Q: What does r2SCAN give for a neutral aluminum interstitial (Al_{i}) in monoclinic Al8PAs5Sb2 (space group Pm, #6) (supercell of 48 atoms)?
A: The max. displacement of host atoms is 0.194 Å.

Task: estimate the BEEF-vdW result for niobium-site tantalum (TaNb) in trigonal K3ZrNb2O9 (space group P-3m1, #164) (1 in every 6 substituted) (remark: doubtful: it includes the strain energy of another functional's geometry).
Answer: substitution energy -0.65 eV

Task: estimate the PET-OMat-S (machine-learned potential) result for neutral antisite nickel on the germanium sublattice (NiGe) (site 2 of 3) in tetragonal Ca2Ni3GaGe4 (space group P-4m2, #115) (pure-element reservoirs, 30-atom supercell).
Answer: formation enthalpy 0.82 eV

Q: What does PBEsol give for orthorhombic LiGdO2 (space group Pnma, #62)?
A: The maximum atom-resolved spin moment is 6.774 μ_B.

Q: What does PET-OMAD-S (machine-learned potential) give for a (100)-oriented surface of orthorhombic RbLiBr2 (space group Immm, #71) (slab thickness = 4.3 Å)?
A: The surface formation energy is 0.16 J m-2.

Task: estimate the PBEsol result for the neutral tin vacancy (VSn) in orthorhombic Ca2SnS4 (space group Ama2, #40) (pure-element reservoirs, 28-atom supercell).
Answer: formation enthalpy 3.25 eV

Task: estimate the BLYP result for the (010) surface of RhNiCu2 (space group C2/m) (6.4 Å film).
Answer: calculated band-gap energy 0.00 eV

Q: What does r2SCAN give for a neutral Sr vacancy in Sr2RhCoSi2 (space group P-4m2) (24-atom cell)?
A: The mean outward displacement of first-shell atoms from the defect site is -0.003 Å and the max. displacement of host atoms is 0.037 Å.

Task: estimate the PBEsol result for neutral antisite nickel on the iridium sublattice (NiIr) in rhombohedral Ir3NiB3 (space group R-3, #148) (pure-element reservoirs, 28-atom supercell).
Answer: formation enthalpy -0.01 eV

Task: estimate the r2SCAN result for tellurium-site antimony (SbTe) (site 3 of 7) in triclinic Cd3Zn4Te7 (space group P1, #1) (1 in every 14 substituted).
Answer: substitution energy 1.65 eV

Task: estimate the LDA result for a (11-20)-oriented surface of hexagonal Sc3Zr (space group P-6m2, #187) (slab thickness = 8.1 Å).
Answer: calculated band-gap energy 0.00 eV

Q: What does SevenNet-l3i5 (machine-learned potential) give for tetragonal Cs2ReFBr5 (space group I4mm, #107) (remark: not the ground state; without LO-TO splitting)?
A: The highest phonon wavenumber at q = 0 (without LO–TO splitting) is 461 cm^-1.